The point defect Sn_In (10-fold site) in cubic In3Ag (#221) (1 out of 18) was studied in LDA (remark: doubtful: it includes the strain energy of another functional's geometry), where its substitution energy E_sub equals 0.1 eV.
Within PBEsol, the point defect V_Ti^{0} (site 1 of 3) in tetragonal Cu3CoTi4 (#107) (32-site supercell, all Δμ = 0 relative to the elemental phases) is found to have a defect formation energy of 3.4 eV.